Simulation summary

Q: What does DFT-r2SCAN give for LaY$_2$In$_2$ (Cmcm)?
A: The EFG tensor eigenvalue V$_{zz}$ for La is 4.10 ×10²¹ V/m², the η$_Q$(La) is 0.40, the magnitude of the La quadrupole coupling constant is 20.4 MHz and the max. NQR freq. (La) is 4.31 MHz.